{"formula": "diffusion of the substitutional Ta–Ni-vacancy pair along the Σ3 (111)[1-10] STGB of CsCl-type NiAl", "xc": "RPBE", "remark": "not checked against measurements; the defect's lowest form includes an antisite, and might come apart; a lower path may exist", "[1-10] migration barrier [eV]": 2.64, "[11-2] migration barrier [eV]": 2.64, "lowest-direction migration energy relative to bulk [eV]": 0.27, "migration barrier in the easiest direction minus the bulk's, plus the segregation energy [eV]": -1.06}
{"formula": "aluminum nitride", "case": "C–vacancy complex (C_N–v_Al), μ_tot(q = +1) = 1 μB, μ_tot(q = 0) = 0 μB, q = +1 in a metastable atomic configuration", "xc": "DD-r2SCAN", "remark": "it has rearranged away from the named sites; one charge is never the lowest (negative U); the same atoms are lower as another defect; such values missed their lab check", "structural relaxation energy of the q = +1 state from the atomic positions of the q = 0 state [eV]": 0.91, "Huang–Rhys factor on the q = +1 potential energy surface, starting from the q = 0 structure": 18, "effective phonon energy at charge +1, +1/0 configuration coordinate [meV]": 45, "structural relaxation energy of the q = 0 state from the atomic positions of the q = +1 state [eV]": 1.05, "Huang–Rhys factor on the q = 0 potential energy surface, starting from the q = +1 structure": 19, "effective phonon energy at charge 0, +1/0 configuration coordinate [meV]": 50}
{"formula": "Si–O bond scission by the HF2⁻ ion in water for the SiH(OSiH3)2–OSiH3 cluster model of hydrogen silsesquioxane (HSQ)", "case": "second alternative to the lowest reaction path found, via an associative mechanism, 3 extra explicit waters, c(etchant) = 1 mol/L", "xc": "ωB97M-V/C-PCM//B3LYP-D4", "remark": "this method missed its lab check; rough, as a constrained structure stands in for a saddle", "Δ‡G at 25 °C (greatest increase from the reactants or any preceding local minimum) [kJ/mol]": 57.5}
{"formula": "amorphous phase of In-Ga-Zn-O with 1:2:1 cation stoichiometry", "case": "O atom (bonded to 3 Ga; 2.77 Å from the defect) at an O vacancy (charge 0; the missing O was bonded to 2 Ga and 1 Zn; nearest metals Ga at 1.6 Å, Ga at 1.9 Å, Zn at 2.6 Å, Ga at 3.0 Å and Ga at 3.1 Å)", "xc": "HSE06 on r2SCAN geometries", "remark": "such values missed their lab check; a learned potential made the glass", "¹⁷O quadrupolar coupling constant C_Q [MHz]": 6.34}
{"formula": "NH2 adsorbed on the Mo(110) surface with 2.3 preadsorbed acetylacetonate ligands per nm²", "case": "1.75 nm² cell, acac: acetylacetonate", "xc": "r2SCAN+rVV10//rev-vdW-DF2", "remark": "the same calculation in rev-vdW-DF2 missed its lab check on clean surfaces; the layer rearranges into a lower form than its reference", "energy of formation from NH3(g) and H2(g) [eV]": -1.15}
{"formula": "α-quartz silicon dioxide", "case": "Bi incorporated on the Si sublattice, charge 0, spin 1/2, about C1 symmetry, nucleus: O with 1 Si at 1.62 Å and 1 Bi at 2.11 Å, with the most spin", "xc": "r2SCAN on HSE06 geometries", "spin-up minus spin-down electron count in the atom's Voronoi cell [electrons]": 0.291}
{"formula": "quartz-type germanium oxide", "case": "Mg incorporated on the Ge sublattice, μ_tot(q = +2) = 4 μB, μ_tot(q = +1) = 3 μB, q = +1 in a metastable atomic configuration", "xc": "DFT-HSE06", "remark": "it has rearranged away from the named sites; the same atoms are lower as another defect; the spin is unsure; such values missed their lab check", "structural relaxation energy of the q = +2 state from the atomic positions of the q = +1 state [eV]": 1.02, "Huang–Rhys factor on the q = +2 potential energy surface, starting from the q = +1 structure": 35, "effective phonon energy at charge +2, +2/+1 configuration coordinate [meV]": 23, "structural relaxation energy of the q = +1 state from the atomic positions of the q = +2 state [eV]": 1.05, "Huang–Rhys factor on the q = +1 potential energy surface, starting from the q = +2 structure": 31, "effective phonon energy at charge +1, +2/+1 configuration coordinate [meV]": 27}
{"formula": "Si2H6(ads) → SiH3SiH2(ads) + H(ads) over EtCp-precovered (1.9 per nm²) Ni/Si-terminated NiSi(111)", "case": "simulation cell of 1.54 nm² in the surface plane", "xc": "optB88-vdW//rev-vdW-DF2", "remark": "the same calculation in rev-vdW-DF2 missed its lab check on clean surfaces' barriers; it binds differently on the clean surface; the clean surface's cell may differ in width; the clean surface's value is doubtful", "change in transition-state energy from the clean surface, with both energies relative to the gas [eV]": 0.00}